cubic TbCu4In in F-43m, no. 216 / r2SCAN meta-GGA / interband absorption edge 0.63 eV / localized surface plasmon resonance quality factor −ε1/ε2 at 633 nm 0.48 / solar absorptance αs (opaque) 33 % / VLT (10 nm film) 13 % / average interband ε₂ between 800 and 2500 nm 39
tetragonal Cs2Hg2SnI4 in I4/mmm, no. 139 / r2SCAN+rVV10 / interband absorption edge 0.61 eV / solar absorptance αs (opaque) 70 % / VLT (10 nm film) 70 % / hyperbolic bandwidth 0.46 eV / average interband ε₂ between 800 and 2500 nm 7.9
orthorhombic ordered Li2BaGe0.5Si0.5 in Pmm2, no. 25 / r2SCAN meta-GGA / interband absorption edge 0.58 eV / solar absorptance αs (opaque) 57 % / VLT (10 nm film) 29 % / hyperbolic bandwidth 0.00 eV / average interband ε₂ between 800 and 2500 nm 5.4
rhombohedral Ag4SnP10 in R3m, no. 160 / r2SCAN meta-GGA / interband absorption edge 1.17 eV / solar absorptance αs (opaque) 62 % / VLT (10 nm film) 37 % / hyperbolic bandwidth 0.00 eV / average interband ε₂ between 800 and 2500 nm 1.5
monoclinic Sr2GaSnN in P21/m, no. 11 / r2SCAN+rVV10 / interband absorption edge 0.97 eV / solar absorptance αs (opaque) 61 % / VLT (10 nm film) 37 % / hyperbolic bandwidth 0.00 eV / average interband ε₂ between 800 and 2500 nm 5.8
orthorhombic lanthanum tungsten nitride (LaWN3) in Amm2, no. 38 / r2SCAN meta-GGA / interband absorption edge 0.41 eV / solar absorptance αs (opaque) 68 % / VLT (10 nm film) 57 % / hyperbolic bandwidth 0.00 eV / average interband ε₂ between 800 and 2500 nm 4.4